First-principles data

Crystal & Space group & System & Functional & Remark & Result & experiment \\
\hline
HfZrO4 & #14 & +2.25% shear strain between [001] and [010] & DFT-LDA & doubtful & me* 0.74 m_0 & - \\
LiNbO3-type TiFeO3 & - & - & WC & - & DOS within ~0.2 eV of EF 0.496 states/eV per atom; DOS spin polarization near EF -100 %; maximum site-projected spin moment 3.342 μB & TiFeO3 (ilmenite, R-3): ordered moment 4 μB (for Fe) \\
Y2Rh2CoSn5 & #36 & - & DFT (PBE) & - & cell parameter a 4.386 Å; b lattice parameter 26.51 Å; unit-cell edge length c 7.205 Å & - \\
MgZnO2 & #156 & +0.5% biaxial strain in the (0001) plane & DFT (PBEsol) & - & out-of-plane strain normal to (0001) -0.580 % & - \\